Relaxed structures from a DFT study of SiCl4 adsorbed on Si-terminated C54-TiSi2(111) precovered with 8.8 CH3 per nm²

They can include metastable forms and reference structures, such as a clean host or a free molecule. Learned potentials proposed many of the starting structures, and made any amorphous part.

A slab (C12Cl4H36Si49Ti24), relaxed in rev-vdW-DF2 with the first 30 atoms held:
125
Lattice="11.8869 0 0 -3.2621 11.4608 0 0 0 27.5" pbc="T T F"
Si 0.07 2.651 6
Si 6.014 2.651 6
Si 2.945 6.471 6
Si 8.889 6.471 6
Si -0.123 10.292 6
Si 5.82 10.292 6
Si 3.042 1.896 6.934
Si 8.986 1.896 6.934
Si -0.026 5.716 6.934
Si 5.917 5.716 6.934
Si 2.849 9.536 6.934
Si 8.792 9.536 6.934
Ti 5.072 0.384 7.256
Ti 11.016 0.384 7.256
Ti 2.004 4.204 7.256
Ti 7.947 4.204 7.256
Ti -1.065 8.024 7.256
Ti 4.879 8.024 7.256
Ti -0.968 3.448 8.19
Ti 4.975 3.448 8.19
Ti 1.907 7.269 8.19
Ti 7.85 7.269 8.19
Ti -1.162 11.089 8.19
Ti 4.782 11.089 8.19
Si 1.062 1.936 8.512
Si 7.005 1.936 8.512
Si 3.937 5.757 8.512
Si 9.88 5.757 8.512
Si 0.868 9.577 8.512
Si 6.812 9.577 8.512
Si 0.895 5.023 9.448
Si 6.838 5.021 9.445
Si 3.989 1.216 9.458
Si 9.928 1.223 9.452
Si -2.129 8.824 9.484
Si 3.826 8.828 9.49
Si 2.912 3.451 9.707
Si 8.858 3.457 9.711
Si 2.714 11.08 9.69
Si 8.647 11.091 9.682
Si -0.134 7.279 9.775
Si 5.808 7.275 9.776
Si 2.77 6.42 10.427
Si 8.719 6.408 10.434
Si -0.056 2.721 10.532
Si 5.888 2.724 10.537
Si -0.178 10.373 10.699
Si 5.773 10.377 10.71
Ti 1.946 1.22 11.077
Ti 7.892 1.22 11.067
Ti -1.026 5.025 11.141
Ti 4.905 5.022 11.118
Ti 1.787 8.715 11.198
Ti 7.725 8.696 11.195
Ti 4.942 0.407 11.894
Ti 10.896 0.437 11.89
Ti 1.874 4.21 11.878
Ti 7.798 4.197 11.883
Si -2.294 10.366 11.935
Ti -1.054 8.113 11.979
Ti 4.916 8.133 11.988
Si 3.661 10.385 11.978
Si 3.894 2.735 12.35
Si 9.817 2.734 12.359
Si 3.004 6.53 12.671
Si 8.918 6.513 12.681
Si 6.49 6.244 12.94
Si 0.589 6.287 12.931
Si 6.292 2.41 13.035
Si 0.324 2.477 13.034
H 9.404 0.409 13.635
Si 0.808 9.508 13.646
Si 6.827 9.364 13.716
H -1.668 8.27 13.949
H 2.922 0.356 13.952
H 4.702 0.623 13.982
H 4.26 8.356 13.953
H 11.149 0.182 14.138
C 3.303 3.472 14.066
C 9.223 3.475 14.07
H 2.363 4.077 14.052
H 8.289 4.089 14.066
C 6.859 11.222 14.188
C 0.623 11.354 14.199
C -0.971 9.066 14.322
C 5.015 9.079 14.357
H -1.565 9.98 14.439
H 4.071 4.132 14.489
H 10.001 4.126 14.49
H 4.509 10.049 14.456
H 3.094 2.641 14.756
H 9.018 2.642 14.758
C 0.416 6.036 14.845
C 6.27 5.962 14.845
C 6.38 2.176 14.963
C 0.389 2.295 14.969
H 5.789 4.98 14.961
H -0.304 5.217 14.992
H 2.377 7.974 15.016
H 8.399 7.795 15.054
C 1.901 8.957 15.119
H 6.972 1.272 15.188
H 1.033 1.438 15.232
C 7.861 8.738 15.209
H 6.57 11.331 15.246
H 1.368 5.733 15.308
H 5.628 6.702 15.341
H -0.751 8.692 15.336
H 2.685 9.708 15.277
H 0.694 11.278 15.298
H 5.381 2.045 15.405
H 11.276 2.104 15.382
H 7.229 5.924 15.38
H 0.04 6.907 15.394
H 5.168 8.685 15.376
H 6.858 3.031 15.46
H 0.799 3.191 15.456
H 8.592 9.509 15.487
H 1.277 8.943 16.027
H 7.187 8.604 16.071
Cl 9.56 5.582 17.277
Cl 9.258 2.309 17.805
Cl 6.653 4.319 18.292
Si 8.676 4.159 18.435
Cl 9.247 4.411 20.373

A slab (C12Cl4H36Si49Ti24), relaxed in rev-vdW-DF2 with the first 30 atoms held:
125
Lattice="11.8869 0 0 -3.2621 11.4608 0 0 0 27.5" pbc="T T F"
Si 0.07 2.651 6
Si 6.014 2.651 6
Si 2.945 6.471 6
Si 8.889 6.471 6
Si -0.123 10.292 6
Si 5.82 10.292 6
Si 3.042 1.896 6.934
Si 8.986 1.896 6.934
Si -0.026 5.716 6.934
Si 5.917 5.716 6.934
Si 2.849 9.536 6.934
Si 8.792 9.536 6.934
Ti 5.072 0.384 7.256
Ti 11.016 0.384 7.256
Ti 2.004 4.204 7.256
Ti 7.947 4.204 7.256
Ti -1.065 8.024 7.256
Ti 4.879 8.024 7.256
Ti -0.968 3.448 8.19
Ti 4.975 3.448 8.19
Ti 1.907 7.269 8.19
Ti 7.85 7.269 8.19
Ti -1.162 11.089 8.19
Ti 4.782 11.089 8.19
Si 1.062 1.936 8.512
Si 7.005 1.936 8.512
Si 3.937 5.757 8.512
Si 9.88 5.757 8.512
Si 0.868 9.577 8.512
Si 6.812 9.577 8.512
Si 0.893 5.02 9.446
Si 6.842 5.023 9.448
Si 3.992 1.212 9.459
Si 9.935 1.217 9.457
Si -2.124 8.825 9.485
Si 3.824 8.831 9.488
Si 2.913 3.449 9.707
Si 8.857 3.455 9.71
Si 2.718 11.077 9.698
Si 8.654 11.079 9.687
Si -0.134 7.278 9.775
Si 5.807 7.275 9.773
Si 2.761 6.415 10.418
Si 8.726 6.422 10.441
Si -0.052 2.727 10.539
Si 5.889 2.725 10.54
Si -0.187 10.37 10.701
Si 5.753 10.377 10.695
Ti 1.95 1.217 11.071
Ti 7.893 1.218 11.067
Ti -1.029 5.028 11.134
Ti 4.901 5.022 11.115
Ti 1.788 8.714 11.19
Ti 7.723 8.718 11.188
Ti 4.941 0.399 11.902
Ti 10.887 0.413 11.89
Ti 1.873 4.2 11.883
Ti 7.803 4.196 11.885
Ti -1.056 8.117 11.98
Ti 4.912 8.144 11.981
Si -2.295 10.377 11.975
Si 3.659 10.38 12.006
Si 9.837 2.733 12.333
Si 3.9 2.732 12.352
Si 2.991 6.53 12.655
Si 8.901 6.531 12.695
Si 0.581 6.277 12.935
Si 6.486 6.252 12.932
Si 0.352 2.426 13.037
Si 6.303 2.407 13.04
Si 0.833 9.503 13.641
Si 6.772 9.508 13.653
H 8.806 0.313 13.948
H -1.648 8.273 13.945
H 4.268 8.278 13.915
H 2.943 0.352 13.962
H 4.722 0.621 13.991
H 10.569 0.657 13.963
C 9.263 3.478 14.049
C 3.337 3.481 14.074
H 2.405 4.096 14.07
H 8.326 4.088 14.054
C 0.646 11.349 14.204
C 6.526 11.352 14.192
C -0.939 9.058 14.319
C 5.048 8.943 14.371
H -1.521 9.977 14.447
H 4.126 4.129 14.479
H 10.04 4.134 14.461
H 9.066 2.644 14.739
H 4.511 9.849 14.674
H 3.13 2.652 14.768
C 6.234 5.992 14.833
C 0.432 6.017 14.85
C 6.386 2.144 14.966
C 0.425 2.214 14.968
H -0.196 5.126 15.005
H 2.418 7.976 15.003
H 8.418 8.063 15.036
H 6.556 4.978 15.109
H 5.163 6.08 15.078
C 1.919 8.945 15.117
C 7.887 9.018 15.134
H 6.863 1.173 15.185
H 1.015 1.314 15.208
H 1.41 5.819 15.316
H 5.311 8.383 15.281
H -0.718 8.674 15.329
H 2.683 9.712 15.301
H 8.625 9.812 15.305
H 0.718 11.265 15.302
H 6.609 11.289 15.292
H -0.579 2.083 15.397
H 5.382 2.137 15.413
H -0.036 6.846 15.394
H 6.97 2.927 15.467
H 0.895 3.077 15.461
H 6.79 6.697 15.464
H 1.283 8.901 16.017
H 7.252 8.971 16.035
Cl 9.338 5.8 17.067
Cl 9.34 2.554 17.805
Cl 6.594 4.367 18.287
Si 8.628 4.387 18.348
Cl 9.249 4.813 20.239

A slab (C12Cl4H36Si49Ti24), relaxed in rev-vdW-DF2 with the first 30 atoms held:
125
Lattice="11.8869 0 0 -3.2621 11.4608 0 0 0 27.5" pbc="T T F"
Si 0.07 2.651 6
Si 6.014 2.651 6
Si 2.945 6.471 6
Si 8.889 6.471 6
Si -0.123 10.292 6
Si 5.82 10.292 6
Si 3.042 1.896 6.934
Si 8.986 1.896 6.934
Si -0.026 5.716 6.934
Si 5.917 5.716 6.934
Si 2.849 9.536 6.934
Si 8.792 9.536 6.934
Ti 5.072 0.384 7.256
Ti 11.016 0.384 7.256
Ti 2.004 4.204 7.256
Ti 7.947 4.204 7.256
Ti -1.065 8.024 7.256
Ti 4.879 8.024 7.256
Ti -0.968 3.448 8.19
Ti 4.975 3.448 8.19
Ti 1.907 7.269 8.19
Ti 7.85 7.269 8.19
Ti -1.162 11.089 8.19
Ti 4.782 11.089 8.19
Si 1.062 1.936 8.512
Si 7.005 1.936 8.512
Si 3.937 5.757 8.512
Si 9.88 5.757 8.512
Si 0.868 9.577 8.512
Si 6.812 9.577 8.512
Si 0.897 5.021 9.447
Si 6.841 5.02 9.448
Si 3.996 1.212 9.457
Si 9.939 1.212 9.457
Si -2.122 8.828 9.488
Si 3.821 8.829 9.488
Si 2.912 3.451 9.706
Si 8.856 3.451 9.707
Si 2.718 11.075 9.695
Si 8.662 11.074 9.697
Si -0.136 7.278 9.774
Si 5.808 7.277 9.773
Si 2.772 6.422 10.428
Si 8.716 6.422 10.431
Si -0.053 2.727 10.544
Si 5.89 2.726 10.545
Si -0.193 10.371 10.698
Si 5.748 10.372 10.694
Ti 1.954 1.216 11.063
Ti 7.896 1.216 11.064
Ti -1.039 5.027 11.118
Ti 4.902 5.025 11.117
Ti 1.783 8.718 11.187
Ti 7.727 8.721 11.184
Ti 4.942 0.405 11.892
Ti 10.882 0.398 11.896
Ti 1.867 4.188 11.887
Ti 7.81 4.19 11.888
Ti -1.045 8.13 11.987
Ti 4.899 8.133 11.981
Si -2.284 10.379 12.014
Si 3.654 10.379 12.009
Si 3.912 2.737 12.344
Si 9.856 2.734 12.331
Si 2.967 6.53 12.674
Si 8.9 6.536 12.679
Si 0.558 6.253 12.927
Si 6.491 6.25 12.93
Si 0.375 2.386 13.041
Si 6.318 2.39 13.047
Si 0.827 9.513 13.642
Si 6.773 9.522 13.637
H 2.818 0.292 13.938
H 4.568 0.681 13.946
H 10.512 0.696 13.945
H -1.669 8.265 13.921
H 4.283 8.265 13.917
H 8.765 0.3 13.95
C 3.358 3.476 14.073
C 9.305 3.484 14.053
H 2.427 4.09 14.08
H 8.374 4.101 14.065
C 0.549 11.355 14.178
C 6.499 11.364 14.18
C -0.872 8.906 14.381
C 5.064 8.933 14.367
H 4.148 4.124 14.475
H 10.097 4.133 14.451
H 9.108 2.653 14.748
H -1.398 9.8 14.732
H 4.523 9.83 14.685
H 3.162 2.64 14.762
C 0.353 5.977 14.832
C 6.256 5.997 14.836
C 0.45 2.1 14.962
C 6.399 2.122 14.971
H 2.495 8.105 15.038
H 8.429 8.1 15.033
H 0.666 4.953 15.083
H 6.611 4.997 15.123
H -0.707 6.078 15.114
H 5.184 6.058 15.086
C 1.958 9.057 15.119
C 7.9 9.057 15.114
H 0.895 1.112 15.166
H 6.88 1.152 15.183
H -0.584 8.313 15.261
H 5.344 8.369 15.269
H 2.692 9.861 15.258
H 8.642 9.855 15.251
H 0.64 11.294 15.277
H 6.601 11.298 15.278
H -0.556 2.114 15.405
H 5.393 2.103 15.414
H 1.054 2.859 15.476
H 6.977 2.906 15.481
H 0.942 6.663 15.454
H 6.795 6.728 15.452
H 1.333 9.03 16.027
H 7.277 9.037 16.025
Cl 9.03 5.574 17.208
Cl 9.297 2.305 17.77
Cl 0.044 4.289 18.221
Si 9.907 4.155 18.376
Cl 9.349 4.438 20.313

A slab (C12Cl4H36Si49Ti24), relaxed in rev-vdW-DF2 with the first 30 atoms held:
125
Lattice="11.8869 0 0 -3.2621 11.4608 0 0 0 27.5" pbc="T T F"
Si 0.07 2.651 6
Si 6.014 2.651 6
Si 2.945 6.471 6
Si 8.889 6.471 6
Si -0.123 10.292 6
Si 5.82 10.292 6
Si 3.042 1.896 6.934
Si 8.986 1.896 6.934
Si -0.026 5.716 6.934
Si 5.917 5.716 6.934
Si 2.849 9.536 6.934
Si 8.792 9.536 6.934
Ti 5.072 0.384 7.256
Ti 11.016 0.384 7.256
Ti 2.004 4.204 7.256
Ti 7.947 4.204 7.256
Ti -1.065 8.024 7.256
Ti 4.879 8.024 7.256
Ti -0.968 3.448 8.19
Ti 4.975 3.448 8.19
Ti 1.907 7.269 8.19
Ti 7.85 7.269 8.19
Ti -1.162 11.089 8.19
Ti 4.782 11.089 8.19
Si 1.062 1.936 8.512
Si 7.005 1.936 8.512
Si 3.937 5.757 8.512
Si 9.88 5.757 8.512
Si 0.868 9.577 8.512
Si 6.812 9.577 8.512
Si 0.897 5.02 9.447
Si 6.84 5.02 9.447
Si 3.995 1.213 9.457
Si 9.939 1.212 9.457
Si -2.121 8.829 9.488
Si 3.821 8.829 9.487
Si 2.912 3.452 9.708
Si 8.855 3.45 9.706
Si 2.718 11.075 9.697
Si 8.661 11.075 9.696
Si -0.136 7.277 9.773
Si 5.807 7.278 9.773
Si 2.772 6.422 10.431
Si 8.714 6.422 10.427
Si -0.053 2.726 10.545
Si 5.89 2.726 10.544
Si -0.195 10.373 10.694
Si 5.75 10.371 10.697
Ti 1.953 1.217 11.065
Ti 7.897 1.217 11.065
Ti -1.042 5.025 11.115
Ti 4.904 5.026 11.119
Ti 1.783 8.721 11.183
Ti 7.727 8.718 11.187
Ti 4.939 0.4 11.896
Ti 10.884 0.403 11.893
Ti 1.865 4.189 11.888
Ti 7.812 4.188 11.886
Ti -1.042 8.136 11.981
Ti 4.896 8.13 11.984
Si -2.289 10.38 12.009
Si 3.658 10.379 12.012
Si 3.911 2.736 12.339
Si 9.857 2.737 12.342
Si 2.957 6.534 12.679
Si 8.915 6.53 12.672
Si 0.546 6.25 12.928
Si 6.506 6.259 12.917
Si 0.375 2.388 13.048
Si 6.316 2.391 13.044
Si 0.832 9.52 13.638
Si 6.77 9.516 13.638
H 2.829 0.302 13.944
H 8.755 0.291 13.94
H 4.579 0.689 13.949
H 10.503 0.688 13.944
H -1.659 8.265 13.917
H 4.275 8.262 13.918
C 3.362 3.483 14.065
C 9.303 3.477 14.071
H 2.428 4.096 14.073
H 8.372 4.092 14.078
C 0.56 11.362 14.18
C 6.489 11.357 14.177
C -0.878 8.933 14.367
C 5.071 8.909 14.374
H 4.151 4.137 14.461
H 10.093 4.125 14.473
H -1.418 9.831 14.684
H 4.542 9.802 14.723
H 9.106 2.641 14.76
H 3.168 2.654 14.763
C 0.309 5.997 14.834
C 6.296 5.985 14.821
C 0.453 2.115 14.972
C 6.39 2.112 14.968
H 2.489 8.098 15.037
H 8.437 8.107 15.036
H 0.662 4.995 15.12
H 6.611 4.963 15.076
H -0.763 6.057 15.083
H 5.233 6.083 15.091
C 1.959 9.054 15.115
C 7.901 9.06 15.114
H 0.922 1.139 15.181
H 6.822 1.119 15.176
H 5.36 8.32 15.256
H -0.6 8.37 15.269
H 2.7 9.852 15.253
H 8.637 9.864 15.251
H 0.654 11.295 15.278
H 6.583 11.293 15.275
H -0.554 2.107 15.414
H 5.385 2.144 15.413
H 0.846 6.73 15.449
H 6.879 6.676 15.444
H 1.04 2.891 15.483
H 7.006 2.867 15.475
H 1.336 9.033 16.025
H 7.277 9.036 16.023
Cl 3.024 5.652 17.121
Cl 5.881 4.316 18.185
Cl 5.451 7.621 18.263
Si 4.534 5.813 18.479
Cl 3.768 5.673 20.36

A slab (C12Cl4H36Si49Ti24), relaxed in rev-vdW-DF2 with the first 30 atoms held:
125
Lattice="11.8869 0 0 -3.2621 11.4608 0 0 0 27.5" pbc="T T F"
Si 0.07 2.651 6
Si 6.014 2.651 6
Si 2.945 6.471 6
Si 8.889 6.471 6
Si -0.123 10.292 6
Si 5.82 10.292 6
Si 3.042 1.896 6.934
Si 8.986 1.896 6.934
Si -0.026 5.716 6.934
Si 5.917 5.716 6.934
Si 2.849 9.536 6.934
Si 8.792 9.536 6.934
Ti 5.072 0.384 7.256
Ti 11.016 0.384 7.256
Ti 2.004 4.204 7.256
Ti 7.947 4.204 7.256
Ti -1.065 8.024 7.256
Ti 4.879 8.024 7.256
Ti -0.968 3.448 8.19
Ti 4.975 3.448 8.19
Ti 1.907 7.269 8.19
Ti 7.85 7.269 8.19
Ti -1.162 11.089 8.19
Ti 4.782 11.089 8.19
Si 1.062 1.936 8.512
Si 7.005 1.936 8.512
Si 3.937 5.757 8.512
Si 9.88 5.757 8.512
Si 0.868 9.577 8.512
Si 6.812 9.577 8.512
Si 0.893 5.023 9.446
Si 6.837 5.022 9.446
Si 3.984 1.222 9.453
Si 9.926 1.223 9.453
Si -2.124 8.824 9.486
Si 3.822 8.825 9.486
Si 2.913 3.456 9.707
Si 8.856 3.457 9.71
Si 2.706 11.087 9.685
Si 8.649 11.088 9.684
Si -0.134 7.276 9.777
Si 5.81 7.277 9.779
Si 2.773 6.411 10.432
Si 8.718 6.41 10.434
Si -0.058 2.72 10.526
Si 5.886 2.72 10.532
Si -0.168 10.376 10.706
Si 5.779 10.377 10.71
Ti 1.945 1.223 11.074
Ti 7.889 1.222 11.073
Ti -1.03 5.02 11.138
Ti 4.912 5.021 11.132
Ti 1.787 8.701 11.19
Ti 7.73 8.7 11.196
Ti 4.945 0.429 11.894
Ti 10.894 0.436 11.889
Ti 1.866 4.21 11.876
Ti 7.801 4.206 11.88
Si -2.284 10.375 11.939
Si 3.661 10.375 11.94
Ti -1.039 8.115 11.986
Ti 4.909 8.118 11.989
Si 3.879 2.74 12.363
Si 9.809 2.736 12.365
Si 2.992 6.52 12.679
Si 8.93 6.519 12.682
Si 0.565 6.257 12.945
Si 6.503 6.253 12.949
Si 0.313 2.48 13.022
Si 6.268 2.455 13.037
H 3.43 0.421 13.609
H 9.393 0.419 13.632
Si 0.865 9.379 13.69
Si 6.816 9.374 13.706
H -1.693 8.344 13.95
H 4.258 8.349 13.957
H 5.172 0.198 14.128
H 11.139 0.188 14.128
C 3.273 3.459 14.081
C 9.211 3.463 14.082
H 2.339 4.071 14.066
H 8.276 4.075 14.068
C 0.883 11.235 14.165
C 6.848 11.231 14.18
C -0.948 9.089 14.334
C 5.002 9.091 14.348
H -1.469 10.053 14.419
H 4.483 10.056 14.428
H 4.043 4.107 14.517
H 9.983 4.113 14.512
H 3.058 2.62 14.76
H 8.997 2.627 14.764
C 0.348 6.001 14.854
C 6.289 5.988 14.857
C 6.336 2.245 14.971
C 0.386 2.285 14.952
H -0.331 5.144 14.977
H 5.61 5.131 14.978
H 2.42 7.803 15.033
H 8.328 7.781 15.09
H 1.056 1.441 15.182
H 6.976 1.379 15.215
C 1.919 8.769 15.171
C 7.861 8.768 15.197
H 0.586 11.339 15.221
H 6.565 11.334 15.241
H 5.336 2.055 15.385
H 11.282 2.061 15.372
H 7.24 5.734 15.351
H 1.297 5.753 15.354
H 5.846 6.836 15.392
H -0.101 6.851 15.383
H -0.786 8.717 15.36
H 5.157 8.718 15.374
H 2.682 9.525 15.399
H 8.651 9.502 15.397
H 6.754 3.131 15.469
H 0.782 3.18 15.452
H 1.27 8.69 16.057
H 7.212 8.745 16.088
Cl -1.935 11.344 17.559
Cl 1.316 11.095 18.171
Cl -0.635 8.4 18.389
Si -0.529 10.411 18.701
Cl -0.866 10.815 20.665
